Calculated properties

Task: estimate the r²SCAN+U+rVV10 result for MgTi2O4 (I41/a).
Answer: net magnetization 0.00 μB/atom

Q: What does DFT (r2SCAN) give for BaO6SnTe (P312)?
A: The calculated band gap is 3.52 eV.

Q: What does HSE06 with spin-orbit coupling give for ordered Hf2Ta0.5Nb1.5O9 (P1)?
A: The minimum direct gap minus fundamental gap from HSE06 with spin-orbit coupling is 0.23 eV and the spin–orbit lowering of the HSE06 gap Eg is 0.00 eV.

Q: What does DFT-PBE give for CrF5OZr (Cmcm)?
A: The volume per atom is 16.2 Å³ per atom.

Q: What does DFT-PBE give for HfRu2Sb2Ta (I-42d)?
A: The net magnetization is 0.00 μB/atom.

Q: What does r²SCAN+rVV10 give for FeTe (Cmme)?
A: The enthalpy of formation is -0.10 eV atom⁻¹.

Task: estimate the DFT (r2SCAN) result for CIrMn3 (Pm-3m).
Answer: maximum on-site magnetic moment 2.84 Bohr magnetons, μ_0M_s 0.00 T, absolute value of the spin polarization at EF 0.0 % and ferromagnetic stabilization energy relative to the lowest competing magnetic order -208.8 meV per magnetic atom

Task: estimate the r²SCAN+U, with Eu²⁺ and U = 5 eV result for B2EuF6O (P1).
Answer: bottom of the unoccupied 4f states (r2SCAN+U) 13.5 eV and uppermost filled 4f level position calculated with r2SCAN + Hubbard U 2.5 eV

Task: estimate the r²SCAN+rVV10 result for F4Lu2O2Sr (Aea2).
Answer: enthalpy of formation -4.22 eV atom⁻¹

Task: estimate the r²SCAN+rVV10 result for BiHfKS4 (Cm).
Answer: enthalpy of formation -1.30 eV atom⁻¹

Task: estimate the DFT (r2SCAN) result for ordered Cs0.6Rb0.4SCN (P1).
Answer: density ρ 2.71 g/cm3

Task: estimate the DFT (r2SCAN) result for Co2GdP2 (I4/mmm).
Answer: shear elastic modulus 108 GPa and Young's modulus 262 GPa

Task: estimate the DFT (r2SCAN) result for F3O3PTe (Cc).
Answer: ε∞ (r2SCAN) 2.53

Task: estimate the r²SCAN+rVV10 result for LiRuBrF5 (P4/n).
Answer: density ρ 3.72 g/cm3, energy above the convex hull of competing phases 39 meV per atom and cohesive energy per atom 3.84 eV atom⁻¹

Q: What does r²SCAN+U give for F4MgMn (I41md)?
A: The maximum on-site magnetic moment is 4.22 Bohr magnetons, the μ_0M_s is 0.00 T and the ferromagnetic stabilization energy relative to the lowest competing magnetic order is -9 meV per magnetic atom.

Q: What does DFT (r2SCAN) give for HKNiSe2 (P21/m)?
A: The volume per atom is 23.2 Å³ per atom.

Q: What does DFT (r2SCAN) give for SrZnSbF (P4/nmm)?
A: The density ρ is 5.58 g/cm3, the energy above the convex hull of competing phases is -9 meV per atom and the cohesive energy per atom is 3.65 eV atom⁻¹.

Q: What does r²SCAN+rVV10 give for F2O3Ti2 (Pbam)?
A: The density ρ is 3.72 g/cm3, the energy above the convex hull of competing phases is 69 meV per atom and the cohesive energy per atom is 6.31 eV atom⁻¹.

Task: estimate the DD-RSH-CAM with spin-orbit coupling result for pyrite-type MgSe2.
Answer: calculated minimum direct energy gap less the fundamental gap with the dielectric-dependent range-separated hybrid DD-RSH-CAM 0.22 eV

Task: estimate the DFT (r2SCAN) result for GeO5SrTi (C2/c).
Answer: density ρ 4.69 g/cm3 and cohesive energy per atom 5.93 eV atom⁻¹

Q: What does hybrid DFT (HSE06) give for Na6Ge2O7 (P-421m)?
A: The calculated smallest valence-to-conduction band separation at the same k-point is 4.67 eV.

Task: estimate the DD-RSH-CAM with spin-orbit coupling result for LiPZn (F-43m).
Answer: calculated minimum direct energy gap less the fundamental gap with the dielectric-dependent range-separated hybrid DD-RSH-CAM 0.90 eV

Task: estimate the r²SCAN+rVV10 result for As2CaLi4 (R-3m).
Answer: shear elastic modulus 37.8 GPa and Young's modulus 87.7 GPa

Task: estimate the DFT (r2SCAN) result for Ca(O2)2 (I4/mmm).
Answer: density ρ 2.68 g/cm3, energy above the convex hull of competing phases 131 meV per atom, cohesive energy per atom 3.86 eV atom⁻¹ and density of states at the Fermi level 0.22 per eV per atom

Q: What does r²SCAN+rVV10 give for RbSbZn (P63/mmc)?
A: The density ρ is 4.59 g/cm3, the energy above the convex hull of competing phases is -95 meV per atom and the cohesive energy per atom is 2.26 eV atom⁻¹.

Task: estimate the DFT (r2SCAN) result for Ba2Fe2O5 (R-3m).
Answer: enthalpy of formation -2.27 eV atom⁻¹

Task: estimate the DFT (r2SCAN) result for B2FeNi (Pmc21).
Answer: bulk modulus 234 GPa

Q: What does PBEsol+DMFT at 600 K with a fixed double counting, paramagnetic give for Ca2HfMoO6 (P21/c) (double counting: fixed, kelvin: 600)?
A: The max. long-lived local moment mz (DMFT, PM phase) is 1.8 Bohr magnetons and the largest unscreened (instantaneous) local moment along one axis within DMFT is 2.15 Bohr magnetons.

Task: estimate the r²SCAN+U result for BiNaNi2O6 (P312).
Answer: density ρ 5.43 g/cm3 and energy above the convex hull of competing phases 40 meV per atom

Task: estimate the DFT-PBE result for BaMgSiO4 (P63).
Answer: density ρ 3.87 g/cm3, energy above the convex hull of competing phases 25 meV per atom and cohesive energy per atom 5.82 eV atom⁻¹

Task: estimate the DFT (LDA) result for BiIn (P4/nmm).
Answer: net magnetization 0.00 μB/atom

Q: What does r²SCAN+rVV10 give for AlCsI4 (I41/a)?
A: The density ρ is 3.93 g/cm3, the energy above the convex hull of competing phases is 46 meV per atom and the cohesive energy per atom is 2.86 eV atom⁻¹.